First-principles data

Calculations on the Hf-Ga-Al compound Hf₂Ga₂Al (#43) with r2SCAN yield an electrons per atom (filled shells, Hf 5d) of 3.1, a band centre from the Fermi level (filled shells, Hf 5d) of -1.92 eV, an electrons per atom (filled shells, Ga 4s) of 1.0, a band centre from the Fermi level (filled shells, Ga 4s) of -6.98 eV, an electrons per atom (filled shells, Ga 4p) of 2.3 and a band centre from the Fermi level (filled shells, Ga 4p) of -3.29 eV.

Calculations on the lanthanum magnesium gold silicide La₂MgAu₄Si₃ (#115) with r2SCAN yield an electrons per atom (filled shells, Si 3p) of 3.2 and a band centre from the Fermi level (filled shells, Si 3p) of -3.37 eV.